Simulation summary

Compound	Case	Functional	Remark	Thermodynamic threshold (T = 0 K) [eV]
gas-phase e⁻ + W(CO)$_5$(OC4H8) → [W(CO)$_5$]⁺ + OC4H8 + 2 e⁻	thf: tetrahydrofuran	B2GP-PLYP-D3(BJ)//ωB97X-D3(BJ)	not checked against measurements	9.84